First-principles data

| formula | symmetry | case | method | remark | result |
|---|---|---|---|---|---|
| wurtzite ZnO | P63mc | Rh on Zn's site | r²SCAN with HSE06 band edges | - | lowest value of q among the stable charge states 0.00 e |
| bixbyite In2O3 | Ia-3 | interstitial B | HSE06 + a hydrogenic model with r²SCAN's band mass | a lower state may be missing; the host's gap may be too narrow; this method missed its lab check | (3+/2+) charge transition level above the VBM 2.38 eV; (3+/2+) charge transition level below the CBM 0.23 eV; (2+/1+) charge transition level above the VBM 2.51 eV; (2+/1+) charge transition level below the CBM 0.10 eV; (1+/0) charge transition level above the VBM 2.58 eV; donor ionization energy (1+/0) 0.03 eV |